First-principles data

crystal; space group; case; method; remark; result
cubic Zr2C; -; -; r2SCAN; -; cell volume per atom 17.5 Å^3/atom
Ga2Al3PSb3As; C2, no. 5; -; HSE06; -; "D_calc 4.430 g/cc; average nearest-neighbor distance ⟨dNN⟩ 2.513 Å; unit-cell parameter a 5.920 Å; lattice parameter b 29.60 Å; lattice constant c 5.917 Å; β (conventional cell) 90.03 deg"
Ta3Bi2S6; P6_3/mcm, no. 193; bismuth-site iron (Fe_Bi), 1 in 8; PBEsol; -; "electronic DOS in a window of about ±0.4 eV centered on the Fermi energy 0.368 states/eV per atom; spin polarization near the Fermi level -15.11 %; net spin magnetic moment per cell 2.329 μ_B; maximum local spin moment 2.273 μ_B"
ordered In0.4Al0.6N; C2, no. 5; aluminum-site magnesium (Mg_Al) (site 1 of 2), 1 in 9; HSE06; -; "theoretical max. energy gap near EF 2.107 eV; theoretical E_LUMO − E_HOMO 0.409 eV; net spin magnetic moment per cell 1 μ_B; maximum local spin moment 0.306 μ_B"
NbCo3Ni3Al; Amm2, no. 38; aluminum-site tin (Sn_Al), 1 in 4; SevenNet-0 (machine-learned potential); -; ΔE_sub 1.05 eV
Li2AuSn2; I4_1/amd, no. 141; -; BEEF-vdW; -; electronic DOS in a window of about ±0.2 eV centered on the Fermi energy 0.263 states/eV per atom
PtIn2; Fm-3m; Re substituting for In, 1 in 16; N12; -; electronic DOS in a window of about ±0.4 eV centered on the Fermi energy 0.483 states/eV per atom
Ru4FeGa5; P4/mmm, no. 123; -; PBEsol; -; "electronic DOS in a window of about ±0.2 eV centered on the Fermi energy 0.908 states/eV per atom; spin polarization near the Fermi level -17.31 %; G_Hill 93.78 GPa; aggregate Young's modulus Y (VRH) 243.4 GPa; stiffness matrix element C11 274.9 GPa; stiffness matrix element C12 139.9 GPa"
NpOSe; P4/nmm, no. 129; selenium-site antimony (Sb_Se), 1 in 8; SOGGA; -; "net spin magnetic moment per cell 23.58 μ_B; maximum local spin moment 3.223 μ_B"
Hf2ZrNi3Ga3; Amm2; -; r2SCAN; -; avg. distance from Zr to its 11 NNs 2.829 Å
Ca3Pd4Bi2; C2/m, no. 12; neutral palladium vacancy (V_Pd) (10-fold site), 36-atom cell; HSE06; -; electronic DOS in a window of about ±0.4 eV centered on the Fermi energy 0.248 states/eV per atom
AuGaS2; R-3m, no. 166; sulfur-site nitrogen (N_S), 1 in 14; WC; -; "theoretical max. energy gap near EF 0.648 eV; theoretical E_LUMO − E_HOMO 0.000 eV"
K4OBr2; I4/mmm, no. 139; bromine-site selenium (Se_Br), 1 in 10; PBEsol; -; "theoretical max. energy gap near EF 1.412 eV; theoretical E_LUMO − E_HOMO 0.000 eV"
In3AsSb2(100) surface; C2/m, no. 12; 9.1 Å film; optB88-vdW; doubtful: it includes the strain energy of another functional's geometry; surface energy per unit area 0.40 J m⁻²
Rb2TiCl4Br2(101) surface; I4/mmm, no. 139; 11.7 Å film; PBEsol; -; ionisation energy 6.36 eV
HfZrMoZn; F-43m; -; PET-OMAD-S (machine-learned potential); without LO-TO splitting; highest Γ-point phonon frequency 198 cm-1